Crystal  Space group  Method  B<sub>0</sub> [GPa]
Mg<sub>6</sub>BiAs<sub>3</sub>  #8  DFT-PBEsol  49
Ti2HfCN2  I4/mmm  DFT-PBEsol  273
Al2AsP  R-3m  DFT (LDA)  101
BaAlSiH  #156  DFT-PBEsol  54